compound & system & method & remark & barrier to migrate 10 Å from its lowest site [eV] \\
\hline
amorphous HfO$_{2}$ with one added Ru atom & charge state q = 0, arithmetic mean over cells & r²SCAN+rVV10 on r²SCAN geometries & not checked against measurements; a learned potential made the glass; a lower path may be missing & 3.18 \\
interstitial Li solute atom in hydrogen-containing amorphous silicon nitride (SiN:H, 20% H) & charge state q = +1, arithmetic mean over cells & HSE06 on r²SCAN geometries & not checked against measurements; the glass is a bond-switching model & 1.14 \\